ferroelectric orthorhombic phase of ZrO₂ with 12.5% Ge on cation sites, the dopants in a cluster of adjacent sites, stress-free, Zr28Ge4O64 cell, single domain, axis 1 the long one and 3 along the polarization as counted from fluorite by r2SCAN+rVV10 (remark: not checked against measurements) -> elastic constant C44 82 GPa, elastic constant C55 49 GPa, elastic constant C66 99 GPa
gas-phase DI channel e⁻ + BHCl₂ → 2e⁻ + BCl₂⁺ + H by CCSD(T)//ωB97X-D3(BJ) (remark: not checked against measurements) -> thermochemical threshold energy at 0 K 11.80 eV
aqueous complexation reaction [In(H₂O)₆]³⁺ + C₃H₅O₃⁻ = [In(C₃H₅O₃)(H₂O)₄]²⁺ + 2 H₂O, ligand, in any protonation state: L-lactate by ωB97M-V/SMD//B3LYP-D4 with 12 explicit outer waters plus a DLPNO-CCSD(T) correction found without them (remark: the same calculation in ωB97M-V/SMD missed its lab check; the method's mean absolute error on like measurements is 2.3 log units) -> log10 of the binding constant at 25 °C 6.6
silyl-transfer reaction MoO₂Br₂ + SiH₂Cl₂ → MoO₂(SiHCl₂)Br + HBr in the gas phase by PW6B95-D3(BJ)//ωB97X-D3(BJ) (remark: not checked against measurements; a species has a lower, rearranged form) -> reaction enthalpy at 298 K 118.3 kJ/mol
isolated neutral O–Hf diatomic system, lowest electronic state found, head-on collision, by centre-of-mass energy by scalar-relativistic LDA (remark: not checked against measurements; lacks spin-orbit coupling, which matters here) -> distance of closest approach (at 1 eV) 1.268 Å, distance of closest approach (at 3 eV) 1.243 Å, distance of closest approach (at 10 eV) 1.172 Å, distance of closest approach (at 30 eV) 1.047 Å, distance of closest approach (at 100 eV) 0.855 Å
the aqueous oxidation of the Si-Si bond of Si(OH)3-SiH3 (a cluster model of silicon) by Cl2, 3 further explicit waters, etchant at 1 mol/L, one-step oxidation by ωB97M-V/SMD//B3LYP-D4 (remark: this method missed its lab check) -> gas-phase electronic part of the Gibbs energy barrier at 25 °C 13.5 kJ/mol, continuum solvation part of the Gibbs energy barrier at 25 °C 6.6 kJ/mol, zero-point part of the Gibbs energy barrier at 25 °C 8.5 kJ/mol, thermal enthalpy part of the Gibbs energy barrier at 25 °C -2.2 kJ/mol, entropic (-TΔS) part of the Gibbs energy barrier at 25 °C 58.1 kJ/mol
polar orthorhombic (Pca21) ZrO₂ with Mg on 3.12% of the cation sites and compensating vacancies on 1.56% of the O sites, (111) film at +2% biaxial strain, one quasi-random Zr31MgO63 cell, lowest unconstrained path found for polarization reversal in 32 formula units by r2SCAN+rVV10 -> volume per cation site (at the transition state) 34.33 Å³, calculated band gap (at the transition state) 4.39 eV
reaction Mo(CH2CHCH2)Cp(CO)2(g) + 16/3 O3(g) → Mo(s) + 8 CO2(g) + 2 CO(g) + 5 H2(g) by optB88-vdW//rev-vdW-DF2 (remark: this method missed its lab check, putting depositions too far uphill) -> electronic reaction energy -37.41 eV, reaction free energy with each gas at 1 bar (200 °C) -43.47 eV, reaction free energy with each gas at 1 bar (300 °C) -44.59 eV, reaction free energy with each gas at 1 bar (400 °C) -45.70 eV
wurtzite-type AlN with indium on 25% of the cation sites, filling adjoining basal planes sequentially, stress-free, Al36In12N48 cell by r2SCAN meta-GGA -> longitudinal sound speed along c at open circuit 9.27 km/s
AlN(10-10), with one NH2 on each top Al and one H on each top N, Hf atom (in C9H24HfN3; bonded to 3 N, and to 2 N of the surface) of the adsorbed product of the step N-H* + Hf(NEtMe)4 → N-Hf(NEtMe)3* + HNEtMe, coverage 1.08 per nm² by r2SCAN on r2SCAN+rVV10 geometries (remark: the product may have lower forms) -> Bader charge of Hf (ground state) 2.40 e, Bader charge of Hf (with the core hole, counting its charge) 2.39 e, adsorbate's gain of Bader electrons with the core hole (which overstates the charge transfer) 0.32
breaking of the Si-N bond of the SiN_x model cluster Si(NH₂)₂(OH)-N(SiH₃)₂ by the HF/H₃O⁺ pair in water, 3 further explicit waters, etchant at 1 mol/L, its parts already together, associative path by ωB97M-V/SMD//B3LYP-D4 (remark: this method missed its lab check) -> electronic energy of the reactant complex relative to the separated reactants -93.0 kJ/mol, electronic energy of the first transition state relative to the separated reactants (Si-F forms and H transfer) -81.7 kJ/mol, electronic energy of the first intermediate relative to the separated reactants (adduct) -129.1 kJ/mol, electronic energy of the second transition state relative to the separated reactants (2 H transfers) -121.1 kJ/mol, electronic energy of the second intermediate relative to the separated reactants (adduct) -180.7 kJ/mol, electronic energy of the third transition state relative to the separated reactants (Si-O forms) -160.6 kJ/mol
Al₂O₃ (amorphous, bare surface), surface Al atom (bonded to 5 O; 2.4 Å below the adsorbate-free surface's top heavy atom) beside reacted AlMe3 (split into C2H6Al (on Al and O) and CH3 (on Al)), coverage 0.90 per nm² by r2SCAN on r2SCAN+rVV10 geometries (remark: one small patch, and a learned potential made the glass; other products may be lower) -> Bader charge of Al (ground state) 2.51 e, Bader charge of Al (with the core hole, counting its charge) 2.97 e
intermediate in the aqueous cleavage of the Ge-Ge bond of GeH2(GeH3)-GeH3 (a cluster model of germanium) by NH2O⁻, 3 further explicit waters, etchant at 1 mol/L, direct path with no adduct; at this point: with the bond broken and a new group on the center by ωB97M-V/SMD//B3LYP-D4 -> intrinsic atomic orbital charge on the central Ge 0.67 e, intrinsic atomic orbital charge on the leaving Ge -0.42 e, Ge-O Wiberg bond order (new bond) 0.67
the gas-phase reaction Al(CH3CH(CH3)O)(CH3)2 + cyclo[NHSiH2NHSiH2] → Al(cyclo[NSiH2NHSiH2])(CH3CH(CH3)O)(CH3) + CH4, second reactant: a molecular model of a silazane ring of two Si; surface modeled: silicon nitride by ωB97M-V//ωB97X-D3(BJ) (remark: not checked against measurements; a structure keeps a stray imaginary mode) -> reaction enthalpy at 298 K -118.1 kJ/mol, Gibbs energy of reaction at 100 °C and 1 bar -101.1 kJ/mol, Gibbs energy of reaction at 200 °C and 1 bar -95.8 kJ/mol, Gibbs energy of reaction at 300 °C and 1 bar -90.3 kJ/mol, Gibbs energy of reaction at 400 °C and 1 bar -84.6 kJ/mol
Ir [Fm-3m, cubic], diffusion of interstitial P, under 1 bar each of PH3 and H2, as if the solution stayed dilute and no compound formed by r2SCAN + harmonic transition-state theory (remark: not checked against measurements; the small cell strains the interstitial, raising its energy; the small cell strains the saddle, raising its energy) -> log10 of the permeability in atoms/(m s) (100 °C) -51.6, log10 of the permeability in atoms/(m s) (400 °C) -18.4, log10 of the permeability in atoms/(m s) (800 °C) -2.8
GeAsSe [Pnna, orthorhombic], Si replacing Se (SiSe) by HSE06 hybrid DFT (remark: a further charge may be stable) -> highest stable charge 2 e, lowest stable charge -2 e